Calculations on orthorhombic SnS (tin monosulfide) [Pnma, No. 62] (anion: S) with HSE06+D3 yield a hydrolysis reaction energy ΔE for H<sub>2</sub>S generation of 0.42 eV per H₂O. Calculations on orthorhombic H<sub>2</sub>Na<sub>2</sub>TeZn [Pnma, No. 62] with r2SCAN+rVV10 yield a calculated minimum direct band gap of 3.21 eV. With HSE, we obtain for tetragonal HfO<sub>5</sub>Sr<sub>3</sub> [P4/mbm, No. 127] a calculated bandgap of 5.15 eV. With r²SCAN, we obtain for trigonal Co<sub>3</sub>GaTi<sub>2</sub> [P-3m1, No. 164] a formation energy per atom of -0.47 eV atom⁻¹. Calculations on orthorhombic GaISe [Pca2<sub>1</sub>, No. 29] with r2SCAN+rVV10 yield a calculated minimum direct band gap of 2.39 eV and a calculated energy gap including spin-orbit interaction of 2.12 eV. Calculations on Zr3Ru3SiP2 [P-62m] with r²SCAN yield a formation energy per atom of -1.19 eV atom⁻¹. Calculations on hexagonal Hf<sub>5</sub>Sb<sub>3</sub>Sn [P6<sub>3</sub>/mcm, No. 193] with r²SCAN yield a V/N of 21.5 Å³/atom. Calculations on the (0001) surface of Zr6Pb4C3 [R-3m] with r²SCAN yield a r2SCAN-calculated energy of nondissociative adsorption of H<sub>2</sub>O of -0.09 eV. Calculations on trigonal Nb<sub>2</sub>Re [P-3m1, No. 164] with r²SCAN yield a net magnetization of 0.00 μ_B/atom. With r2SCAN, with faces that a learned potential relaxed and DFT didn't, we obtain for orthorhombic GdS<sub>3</sub>Sc [Pnma, No. 62] a formation energy of a 5 nm nanoparticle from MLIP-relaxed slabs (no DFT relaxation) of -2.100 eV atom⁻¹. Calculations on a (100) slab of tetragonal HfRh<sub>2</sub>Sn [I4/mmm, No. 139] with r²SCAN yield an electron work function of 4.21 eV. Calculations on triclinic As<sub>2</sub>Ge<sub>3</sub>Sr<sub>16</sub>Te<sub>7</sub> [P1, No. 1] with r2SCAN+rVV10 yield a net magnetization of 0.00 μ_B/atom. Calculations on monoclinic Cl<sub>6</sub>Cu<sub>2</sub>Re [P2<sub>1</sub>/c, No. 14] with r2SCAN+rVV10 yield a G-modulus of 8 GPa and a tensile modulus of 21 GPa. With HSE, we obtain for cubic HgSe<sub>4</sub>Zn<sub>3</sub> [P-43m, No. 215] a calculated minimum direct band gap of 1.66 eV. Calculations on triclinic O<sub>16</sub>ReVW<sub>2</sub>Zr<sub>2</sub> [P-1, No. 2] with G0W0 with spin-orbit coupling yield a calculated bandgap of 2.42 eV. Calculations on the (001) surface of Rb2LuHfO3N [Pnma] with r2SCAN+rVV10 yield an ionisation potential from a semi-local functional of 1.78 eV and an electron affinity (semilocal DFT) of -1.11 eV.